Compound & Space group & Case & Functional & Remark & Result \\
\hline
HgN3 & P21/c, no. 14 & under an applied pressure of 1.5 GPa & HSE06+D3 & - & calculated smallest direct gap 3.354 eV \\
EuHgPb & P63mc, no. 186 & - & r²SCAN & - & volume 29.1 Å³/atom \\
Ge2N2O & Cmc21, no. 36 & - & GGA-PBEsol & - & hole mass (harmonic mean over directions) 1.468 m_e \\
Co3In2 & P-3m1, no. 164 & - & GGA-PBEsol & - & density of states within about 0.2 eV of the Fermi level 1.213 states/eV per atom; spin polarisation near the Fermi level -49.04 %; shear modulus (Hill average) 32.71 GPa; Young's modulus (Hill average) 90.26 GPa; elastic constant C11 181.0 GPa; elastic constant C12 131.6 GPa \\
FeAu & R-3m, no. 166 & non-spin-polarized & GGA-PBEsol & - & calculated band gap 0.00 eV \\
TaW4Mo5 & P4/mmm & - & HSE & - & calculated band gap 0.00 eV \\
MgNbCo2 & Fm-3m & - & MS1 & - & density of states within about 0.2 eV of the Fermi level 0.481 states/eV per atom; mean Fermi velocity 3.652 10⁵ m/s; spin polarisation near the Fermi level 47.25 %; largest spin moment on one atom 0.931 μB \\
NbVRu3Si2 & R3m, no. 160 & - & r²SCAN & - & density 8.193 g/cm³; mean distance to the nearest neighbour 2.519 Å; lattice constant a 4.158 Å; lattice constant c 20.43 Å; mean distance from the Si site to its first shell of neighbours 2.754 Å \\
BaAg2TiSSe3 & Cm, no. 8 & - & MACE-MPA-0 (machine-learned potential) & - & volume 27.2 Å³/atom \\
Mn7Pd9 & I4/mmm, no. 139 & - & r²SCAN & not the ground state & magnetic moment 2.02 μB/atom \\
Pb3GeO8 & P2, no. 3 & (001) in-plane biaxial strain of -4.5% & LAK & doubtful: the gap is so narrow that the bands may be crossed or inverted & calculated smallest direct gap 0.077 eV \\
Ti3Cu & Pm-3m, no. 221 & - & r²SCAN & - & formation energy 0.04 eV/atom \\
PrAlH6 & R-3m, no. 166 & - & WC & - & largest spin moment on one atom 1.954 μB \\
Be3HgSe4 & P-43m, no. 215 & - & SCAN & - & formation energy -0.67 eV/atom \\
Hf5ZrO3 & R3, no. 146 & - & GGA-PBEsol & - & bulk modulus 187 GPa \\
AuCuBr6 & R-3, no. 148 & (0001) in-plane biaxial strain of -1% & r²SCAN & - & strain normal to the (0001) plane 0.869 % \\
Cu2CdGeSe2Te2 & Fmm2, no. 42 & - & r²SCAN & - & density of states within about 0.2 eV of the Fermi level 0.028 states/eV per atom \\
LaNiGa3 & I4mm, no. 107 & +1.5% [001] uniaxial strain & mBEEF & - & density of states within about 0.2 eV of the Fermi level 0.485 states/eV per atom \\
Mg3BN3 & P4/mmm, no. 123 & +1% [001] uniaxial strain & LDA & - & calculated smallest direct gap 0.658 eV \\
Tl3GaAlSb5 & Imm2, no. 44 & (010) in-plane biaxial strain of +0.8% & GGA-PBEsol & - & calculated band gap 0.00 eV \\
RbSrSb & P63/mmc & - & HSE12 & - & volume 37.0 Å³/atom \\
Cd3Zn2Te5 & Cm, no. 8 & (100) in-plane biaxial strain of -0.8% & bond-order (force field) & - & energy relative to the unstrained cell 0.960 meV/atom; mean in-plane stress, positive in tension -0.619 GPa \\
AuAlSe2 & I-42d, no. 122 & - & r²SCAN & - & hole mass (harmonic mean over directions) 0.272 m_e \\
Ti10B5CSi4 & Pm & -0.5% uniaxial strain along [100] & HSE & - & density of states within about 0.4 eV of the Fermi level 0.335 states/eV per atom \\